When monoclinic Li$_3$ScBr$_4$Cl$_2$ [C2] is calculated with r2SCAN, the computed band gap is 3.61 eV.
When monoclinic Ba$_3$CrSn$_2$O$_9$ [C2/m] is calculated with r2SCAN+U, the spin polarisation of a current along its best direction is 0.0 %, the largest altermagnetic splitting is 0.00 eV and the mean altermagnetic splitting is 0.000 eV.
When cubic KWMoO$_6$ [F$\bar{4}$3m] is calculated with PBE, the magnetic moment is 0.00 μB/atom.
We ran r2SCAN on cubic Cu$_4$MnSe$_4$ [P$\bar{4}$3m] and found that its formation energy is -0.34 eV/atom.
When cubic Tl$_2$CuMoF$_6$ [Fm$\bar{3}$m] is calculated with HSE06, the largest atomic moment is 1.73 μB, the magnetisation is 0.00 T and the lead of parallel spins over the best other order is 0.0 meV per magnetic atom.
When MnCoSi4 [P4/mmm] is calculated with r2SCAN, the largest atomic moment is 0.72 μB, the magnetisation is 0.03 T, the size of the spin polarisation at Fermi level is 30 % and the lead of parallel spins over the best other order is -6 meV per magnetic atom.
When TlGaO2 [Ima2] is calculated with r2SCANh, the volume is 15.6 Å³/atom.
When cubic Ba$_2$VH$_6$ [Fm$\bar{3}$m] is calculated with r2SCAN, the magnetic moment is 0.00 μB/atom.
We ran r2SCAN on trigonal Co$_2$CrO$_6$ [P$\bar{3}$1m] (remark: the magnetic order is undecided) and found that its magnetic moment is 0.00 μB/atom.
When orthorhombic Tl$_2$HgF$_6$ [Cmmm] is calculated with r2SCAN, the formation energy is -1.83 eV/atom.
When monoclinic copper metaphosphate [C2/c] is calculated with r2SCAN, the formation energy is -1.96 eV/atom.
When K2Mn2CrS4 [Ibam] is calculated with r2SCAN+rVV10, the volume is 22.4 Å³/atom.